{"formula": "ZnPt", "sg": "P4/nmm", "xc": "optB88-vdW", "density of states within about 0.2 eV of the Fermi energy [states/eV per atom]": 0.381, "Fermi velocity averaged over the Fermi surface [10⁵ m/s]": 6.876}
{"formula": "CaCuF6", "sg": "R-3", "case": "-0.8% biaxial strain in the (0001) plane", "xc": "HSE", "remark": "doubtful: the average over energy may be far from the value at the Fermi level itself, and can even change the other way", "density of states within about 0.2 eV of the Fermi energy [states/eV per atom]": 0.603}
{"formula": "CuAl5", "sg": "P-3m1", "case": "on the lattice of AgAl5", "xc": "DFT-LDA", "density of states within about 0.2 eV of the Fermi energy [states/eV per atom]": 0.418}
{"formula": "Nb₅CN₄", "sg": "P6̄m2", "xc": "DFT-LDA", "density of states within about 0.2 eV of the Fermi energy [states/eV per atom]": 0.311}
{"formula": "IrCoGe₂Si₂", "sg": "R3̄m", "xc": "GGA-PBEsol", "density of states within about 0.2 eV of the Fermi energy [states/eV per atom]": 0.381, "Hill shear modulus [GPa]": 36.05, "isotropic Young's modulus in the Voigt–Reuss–Hill (VRH) scheme [GPa]": 100.9, "single-crystal elastic constant C11 [GPa]": 199.5, "single-crystal elastic constant C12 [GPa]": 128.6, "single-crystal elastic constant C13 [GPa]": 158.9}
{"formula": "Mo2Ru3Ag2Rh", "sg": "Amm2", "xc": "HSE", "density of states within about 0.2 eV of the Fermi energy [states/eV per atom]": 0.481}
{"formula": "Cu₄CaAs₂", "sg": "R3̄m", "case": "[0001]–[11̄00] shear strain: +6.75%", "xc": "GGA-PBEsol", "density of states within about 0.2 eV of the Fermi energy [states/eV per atom]": 0.213, "energy difference ΔE with respect to the unstrained lattice [meV/atom]": 5.960, "stress in shear [GPa]": 1.801}
{"formula": "Zr₃S₂SeTe₃", "sg": "Cm", "case": "under 6 GPa pressure", "xc": "r²SCAN+rVV10", "density of states within about 0.2 eV of the Fermi energy [states/eV per atom]": 0.432}
{"formula": "Y2Pd2PBiO2", "sg": "P4mm", "xc": "HSE", "density of states within about 0.2 eV of the Fermi energy [states/eV per atom]": 0.429}
{"formula": "AuLa₂Sr", "sg": "P4mm", "xc": "SG4", "density of states within about 0.2 eV of the Fermi energy [states/eV per atom]": 1.196}
{"formula": "RhGe₂", "sg": "Pnnm", "xc": "r²SCAN+rVV10", "density of states within about 0.2 eV of the Fermi energy [states/eV per atom]": 0.339}
{"formula": "Al₃Cu₂", "sg": "P3̄m1", "case": "[112̄0]–[0001] shear strain: +2.4%", "xc": "DFT-LDA", "density of states within about 0.2 eV of the Fermi energy [states/eV per atom]": 0.247, "energy difference ΔE with respect to the unstrained lattice [meV/atom]": 1.513, "stress in shear [GPa]": 1.352}
{"formula": "NbTaCN", "sg": "Pmma", "xc": "OFR2", "density of states within about 0.2 eV of the Fermi energy [states/eV per atom]": 0.444}
{"formula": "MgZr2N", "sg": "R-3m", "xc": "HISS", "density of states within about 0.2 eV of the Fermi energy [states/eV per atom]": 0.424, "Fermi velocity averaged over the Fermi surface [10⁵ m/s]": 4.263}
{"formula": "W₂Si", "sg": "I4/mcm", "xc": "GGA-PBEsol", "density of states within about 0.2 eV of the Fermi energy [states/eV per atom]": 0.591, "unscreened plasma energy averaged over polarisation directions [eV]": 5.487, "in-plane Drude plasma frequency [eV]": 4.728, "intraband plasma energy for polarisation parallel to the c axis [eV]": 6.754, "direction-averaged ρλ [10⁻¹⁶ Ω m²]": 9.497, "ρλ figure of merit for basal-plane transport [10⁻¹⁶ Ω m²]": 12.70}
{"formula": "Ni₇Mn", "sg": "Fm3̄m", "xc": "HSE", "remark": "doubtful: the cells may be in different spin or electronic states, so their differences needn't come from the stated change", "density of states within about 0.2 eV of the Fermi energy [states/eV per atom]": 0.359, "near-EF spin polarization [%]": -30.12, "highest spin moment of any atom [μB]": 3.923}
{"formula": "C15 Al₂Ca", "sg": "Fd3̄m", "xc": "r²SCAN", "density of states within about 0.2 eV of the Fermi energy [states/eV per atom]": 0.434, "unscreened plasma energy averaged over polarisation directions [eV]": 6.006, "direction-averaged ρλ [10⁻¹⁶ Ω m²]": 11.79}
{"formula": "PdCoSi", "sg": "F4̄3m", "xc": "LDA+SOC", "density of states within about 0.2 eV of the Fermi energy [states/eV per atom]": 0.633}
{"formula": "Sn₂Mg₄BaSi", "sg": "P4/mmm", "case": "keeping the BaMg₄Ge₂Si lattice", "xc": "HSE", "density of states within about 0.2 eV of the Fermi energy [states/eV per atom]": 0.136}
{"formula": "SnNiMo", "sg": "P6₃/mmc", "case": "keeping the NbNiSn lattice", "xc": "GGA-PBEsol", "density of states within about 0.2 eV of the Fermi energy [states/eV per atom]": 1.321, "highest spin moment of any atom [μB]": 0.000, "unscreened plasma energy averaged over polarisation directions [eV]": 3.432, "in-plane Drude plasma frequency [eV]": 3.355, "intraband plasma energy for polarisation parallel to the c axis [eV]": 3.579, "direction-averaged ρλ [10⁻¹⁶ Ω m²]": 10.46}
{"formula": "CuPt-ordered GaAs₀.₅Sb₀.₅", "sg": "R3m", "xc": "r²SCAN", "density of states within about 0.2 eV of the Fermi energy [states/eV per atom]": 0.016}
{"formula": "Lu₂Pd₂PBiO₂", "sg": "P4mm", "case": "keeping the La₂Pd₂PBiO₂ lattice", "xc": "r²SCAN", "density of states within about 0.2 eV of the Fermi energy [states/eV per atom]": 0.587}
{"formula": "CuNiPtZr", "sg": "Pmmm", "xc": "GGA-PBEsol", "density of states within about 0.2 eV of the Fermi energy [states/eV per atom]": 0.869, "Fermi velocity averaged over the Fermi surface [10⁵ m/s]": 2.789, "Hill shear modulus [GPa]": 49.23, "isotropic Young's modulus in the Voigt–Reuss–Hill (VRH) scheme [GPa]": 135.9, "unscreened plasma energy averaged over polarisation directions [eV]": 4.244, "direction-averaged ρλ [10⁻¹⁶ Ω m²]": 10.44}
{"formula": "CuCoEr", "sg": "Imma", "xc": "HSE12", "remark": "doubtful: it relaxed to a cell whose proportions differ from the given one's by over 8%", "density of states within about 0.2 eV of the Fermi energy [states/eV per atom]": 0.326, "near-EF spin polarization [%]": 20.02, "highest spin moment of any atom [μB]": 2.781}
{"formula": "HfTe", "sg": "P6̄m2", "case": "under 8 GPa pressure", "xc": "rev-vdW-DF2", "density of states within about 0.2 eV of the Fermi energy [states/eV per atom]": 0.113}
{"formula": "Zn₅Sr", "sg": "P6/mmm", "xc": "vdW-DF-cx", "density of states within about 0.2 eV of the Fermi energy [states/eV per atom]": 0.380}
{"formula": "orthorhombic WP", "xc": "vdW-DF-cx", "density of states within about 0.2 eV of the Fermi energy [states/eV per atom]": 0.401}
{"formula": "Sc3ZrSn2", "sg": "P-4m2", "xc": "r²SCAN", "density of states within about 0.2 eV of the Fermi energy [states/eV per atom]": 0.758, "unscreened plasma energy averaged over polarisation directions [eV]": 2.278, "in-plane Drude plasma frequency [eV]": 2.500, "intraband plasma energy for polarisation parallel to the c axis [eV]": 1.750, "direction-averaged ρλ [10⁻¹⁶ Ω m²]": 21.22, "ρλ figure of merit for basal-plane transport [10⁻¹⁶ Ω m²]": 17.62}
{"formula": "Ti2PtN", "sg": "R-3m", "case": "on the lattice of Ti2RhN", "xc": "WC", "density of states within about 0.2 eV of the Fermi energy [states/eV per atom]": 0.569, "Fermi velocity averaged over the Fermi surface [10⁵ m/s]": 3.430}
{"formula": "NiKF₂Cl₂", "sg": "P4/mmm", "xc": "r²SCAN+SOC", "density of states within about 0.2 eV of the Fermi energy [states/eV per atom]": 0.211}
{"formula": "NiPdCaP₂", "sg": "I4̄m2", "case": "under uniaxial strain of +1.2% in the [001] direction", "xc": "rSCAN", "density of states within about 0.2 eV of the Fermi energy [states/eV per atom]": 0.430}
{"formula": "GaAuZr₂", "sg": "I4/mmm", "xc": "DFT-LDA", "density of states within about 0.2 eV of the Fermi energy [states/eV per atom]": 0.870, "Fermi velocity averaged over the Fermi surface [10⁵ m/s]": 4.371}